Calculated properties

trirutile Cr₂WO₆, NM calculation | RPBE (remark: doubtful: it includes the strain energy of another functional's geometry) | energy difference ΔE relative to the ferromagnetically initialised solution 1041 meV per Cr atom
zinc silicon nitride (P3m1, trigonal), +1% axial strain in the [0001] direction | GLLB-SC | theoretical direct band gap 1.857 eV